When a Li atom occupying a Zn lattice site in AlZnAsS (R3m) is calculated with r2SCAN with HSE06 band edges (remark: further charges may be stable), the unpaired electrons (charge 0) is 1 and the unpaired electrons (charge -1) is 0.00. When a Si atom occupying an Al lattice site in AlGaSr₂Se₅ (Cmc2₁) is calculated with r2SCAN+rVV10 with HSE06 band edges, the transition level above valence band (+1/0) is 1.13 eV, the transition level below conduction band (+1/0) is 1.14 eV, the transition level above valence band (0/-1) is 1.48 eV and the transition level below conduction band (0/-1) is 0.78 eV. We ran HSE06 hybrid DFT on the rocksalt PbTe(111) surface (Fm3̄m) (terminated by half a layer of Pb, with Te beneath, from the bulk band edges) and found that its electron affinity is 3.16 eV. In the lab, PbTe (Fm-3m) shows an electron affinity of 4.7 eV. When ScHfCoIr (F-43m) is calculated with r2SCAN meta-GGA, the formation energy is -0.79 eV per atom. When the SnHgSe(101̄0) surface (P3m1) (terminated by half a layer of Sn, with Se beneath and, on the other side, terminated by half a layer of Sn, with Hg beneath) is calculated with r2SCAN+rVV10, the mean surface energy is 0.42 J/m² and the mean tensile surface stress averaged over directions is 0.2 N/m. We ran r2SCAN with HSE06 band edges on GaBeCuSe₃ (Cm) and found that its p type limit above valence band is -0.22 eV and its n type limit below conduction band is 0.91 eV. When a N atom occupying a S lattice site in Sb₂S₃ (C2/m) (most favourable growth environment for this defect, position 4i, (x, y, z) = (0.29, 0, 0.37)) is calculated with r2SCAN+rVV10 with HSE06 band edges (remark: further charges may be stable), the formation energy with Fermi level in mid gap is 2.26 eV. When Ni₂La₃Ge₄ (C2/m) is calculated with r2SCAN meta-GGA, the nearest neighbours (Ni–Ge) is 2.32 Å, the nearest neighbours (La–Ni) is 3.15 Å and the nearest neighbours (La–Ge) is 3.16 Å.